Simulation summary

According to mTASK, the (001) surface of scheelite-type ScVO4 (I41/a) (13.2 Å film) has a VBM depth below vacuum of 8.06 eV.
According to MGGAC, a (100)-oriented surface of monoclinic Ca2MoO5 (C2, #5) (8.6-Å-thick slab) has a VBM depth below vacuum of 5.56 eV.
At the r2SCAN level, the (100) surface of Hg2SeTe (P-4m2) (20.2 Å film) shows a VBM depth below vacuum of 5.14 eV.
At the HSE06 level, a (100)-oriented surface of tetragonal Cs2NiBr5 (I4mm, #107) (7.5-Å-thick slab) shows a VBM depth below vacuum of 6.83 eV.
According to PBEsol, the (100) surface of UO3 (P212121) (13.0 Å film) has a VBM depth below vacuum of 6.98 eV.
At the PBEsol level, a (11-20)-oriented surface of trigonal KIrS2 (P-3m1, #164) (11.0-Å-thick slab) shows a VBM depth below vacuum of 3.41 eV.
According to HISS, a Cl_O center (site 1 of 3) in a sheet of SnI2O6F2 (on 1 of 18 sublattice sites) (remark: doubtful) has a VBM depth below vacuum of 7.27 eV.
According to SOGGA, a (110)-oriented surface of orthorhombic CdHg2Se2Te (Cmc21, #36) (6.6-Å-thick slab) has a VBM depth below vacuum of 5.39 eV.
At the HSEsol level, a (100)-oriented surface of orthorhombic SrSn2Te3 (Immm, #71) (9.1-Å-thick slab) shows a VBM depth below vacuum of 4.47 eV.
At the PBEsol level, the (001) surface of YNiO3 (Pnma) (5.1 Å film) shows a VBM depth below vacuum of 5.65 eV.
According to r2SCAN, a (010)-oriented surface of orthorhombic HgZn2O3 (Fdd2, #43) (15.3-Å-thick slab) has a VBM depth below vacuum of 5.72 eV.
At the PBEsol level, the (010) surface of GaAlS2Se (Cm) (11.2 Å film) shows a VBM depth below vacuum of 6.03 eV.
According to HSEsol, a (100)-oriented surface of tetragonal Li2MgTiO4 (I-4m2, #119) (8.1-Å-thick slab) has a VBM depth below vacuum of 6.88 eV.
At the HSE06 level, a (010)-oriented surface of monoclinic Y4SnTe4 (C2/m, #12) (8.6-Å-thick slab) shows a VBM depth below vacuum of 4.37 eV.
At the r2SCAN+D3(BJ) level, a sheet of CdCl2-type CdBr2 (R-3m) (1 layer) shows a VBM depth below vacuum of 7.60 eV.
At the vdW-DF3-opt1 level, a (100)-oriented surface of orthorhombic Cu2SiSe3 (Cmc21, #36) (17.2-Å-thick slab) shows a VBM depth below vacuum of 4.99 eV.